PET-MAD-S 1.6 (machine-learned potential) run on Hg₆S₅Se [P3m1] finished: single-crystal elastic constant C44 = 10.35 GPa, ν (Hill average) = 0.390, vL (polycrystal) = 3.038 km/s, vt (polycrystal) = 1.292 km/s, Debye temperature derived from elastic moduli = 145.4 K
HSE06 run on Mg₆NPBi₂ [Fm3̄m] finished: atomic volume = 19.9 Å³/atom
HSE06 run on In₇As₂Sb₅ [R3m], +1.5% strain applied along the [112̄0] axis finished: E(ε) − E(0) = 1.638 meV per atom, uniaxial stress σ (positive in tension) = 1.032 GPa
r²SCAN+D3(BJ) run on NbW₃Se₇Te [P3m1] finished: ΔEf = -0.62 eV/atom
EAM (force field) run on PtPd2 [P-3m1] finished: softest optical mode frequency at q = 0 (negative if unstable) = 71.58 cm-1
r2SCAN run on InBiS₂ [R3m] (remark: without LO-TO splitting) finished: ω_max(Γ) = 245 cm-1
PBEsol run on Pb₂ZnSe₂Te [P3̄m1] finished: atomic volume = 26.2 Å³/atom
r²SCAN+SOC run on Cu2Al [P4/nmm] finished: atomic volume = 13.3 Å³/atom